## SrAl2TiO6 (space group R32, #155), at p = 7.5 GPa
PBEsol results
remark: doubtful
electron effective mass m*: 2.69 m_0

## lutetium niobate (LuNbO4) (space group P-4m2, #115), keeping the ScNbO4 lattice
PBEsol results
remark: doubtful
electron effective mass m*: 0.56 m_0

## Pb5S2Se2Te (space group I-4m2)
PBEsol results
remark: doubtful: the cell's symmetry or starting geometry may have kept it from a lower structure
electron effective mass m*: 0.56 m_0

## tetragonal chalcocite (cuprous sulfide), ε_[110] = -0.5%, uniaxial
r2SCAN+D3(BJ)-ATM results
electron effective mass m*: 0.29 m_0

## InGa3Al2P2As4 (space group P1)
PBEsol results
electron effective mass m*: 0.08 m_0

## Ge4SSe2Te (space group Pm, #6)
rev-vdW-DF2 results
remark: doubtful
electron effective mass m*: 0.25 m_0

## W3MoSSe7 (space group P3m1, #156), +2% equibiaxial strain in (0001), other strain components zero
r2SCAN+rVV10 results
electron effective mass m*: 0.45 m_0

## Ta3NbO10 (space group Pm, #6), -2.4% isotropic strain within the (001) plane
PBEsol results
electron effective mass m*: 0.58 m_0

## MgCd2ZnTe4 (space group Cm, #8), +1% strain along the [001] axis, no transverse cell relaxation
LDA results
electron effective mass m*: 0.07 m_0

## HfZr3O8 (space group P-4m2), -1.6% biaxial strain in the (001) plane
PBEsol results
electron effective mass m*: 0.87 m_0

## Zr2TiGeO8 (space group Cm, #8), -3.6% isotropic strain within the (010) plane
LDA results
remark: doubtful
electron effective mass m*: 4.27 m_0

## In3Al2BN6 (space group Cm, #8)
AM05 results
electron effective mass m*: 0.19 m_0